First-principles data

Ba2CN2O (R-3m, no. 166) by HSE06 => calculated smallest direct gap 4.174 eV
LaZrSi3 (lanthanum zirconium silicide) (P6_3/mmc, no. 194) by PBEsol => formation energy -0.75 eV/atom
KMgBiCl6 (potassium magnesium bismuth chloride) (P312, no. 149) by LDA => mean electron effective mass 1.42 m_e
S3Se5Sn3Ti (P3m1, no. 156), +1.6% uniaxial strain along [1-100] by r²SCAN+D3(BJ) => lowest optical phonon at the zone centre (negative if imaginary) 15.49 cm⁻¹
CdMgS2Te2Zn2 (Cm, no. 8) by PBEsol => bulk modulus 53 GPa
TaW2Mo intermetallic (Immm, no. 71) by r2SCAN => lattice constant a 3.188 Å, lattice constant b 4.495 Å, lattice constant c 9.075 Å, density 16.46 g/cm³, mean distance to the nearest neighbour 2.745 Å, shortest distance from Ta to its first shell of neighbours 2.756 Å
Zr2CuHg (P4/mmm) by PBEsol => elastic Debye temperature 236.5 K
P3PbSbSn2Zn (P1, no. 1), -0.5% biaxial strain in the (100) plane by PBEsol => volume 26.6 Å³/atom
MgZn5CdO7 (magnesium zinc cadmium oxide) (Cm, no. 8) by r2SCAN (remark: without LO-TO splitting) => highest zone-center phonon frequency 597 cm-1
CaGa2S2Te2 (C2, no. 5) by HSE06 => volume 29.3 Å³/atom
Br3CaPZn2 (Pm, no. 6) by LDA => volume 25.4 Å³/atom
KNa3C4N4 (Fmm2) by LDA => volume 15.7 Å³/atom
Br2ClSi (C2/m, no. 12), at 1 GPa by MACE-MPA-0+D3(BJ) (machine-learned potential) => lowest optical phonon at the zone centre (negative if imaginary) 28.05 cm⁻¹
Pb2SSnTe2 (P3m1, no. 156), +0.8% biaxial strain in the (0001) plane by r2SCAN => volume 31.6 Å³/atom
Ba2HfFeO6 (barium hafnium iron oxide) (Fm-3m, no. 225) by PET-OMat-S (machine-learned potential) => longitudinal speed of sound in a polycrystal 5.106 km/s, transverse speed of sound in a polycrystal 2.742 km/s, elastic Debye temperature 377.8 K
ZrRhPdAu intermetallic (Pmmm, no. 47) by PBEsol => bulk modulus 206 GPa
CaPtSiGe2 (I4mm), +2.4% biaxial strain in the (110) plane, other dimensions held by HISS => density of states within about 0.2 eV of the Fermi level 0.248 states/eV per atom, energy relative to the unstrained cell 15.21 meV/atom, mean in-plane stress, positive in tension 5.124 GPa
PdZn3 intermetallic (P6_3/mmc, no. 194) by PET-MAD-S 1.6 (machine-learned potential) => volume 13.9 Å³/atom
MoBr6 (molybdenum bromide) (P-31m, no. 162), at 1.5 GPa by HISS => calculated smallest direct gap 0.809 eV
Mo2SSe3 (C2/m), on the lattice of Zr2SSe3 by r²SCAN+rVV10 => density of states within about 0.4 eV of the Fermi level 0.484 states/eV per atom, spin polarisation near the Fermi level 34.46 %, largest spin moment on one atom 1.902 μB
CdZn5Te6 (P-4m2) by PET-OMat-S (machine-learned potential) => volume 30.6 Å³/atom
ordered In0.5Al0.5N (P3m1, no. 156) by rSCAN => volume 12.9 Å³/atom
Ba4CuPt2Sb4Zn (Imm2, no. 44) by r2SCAN => lowest optical phonon at the zone centre (negative if imaginary) 49.99 cm⁻¹
CsKHgSe2 (I-4m2) by PBEsol => volume 32.8 Å³/atom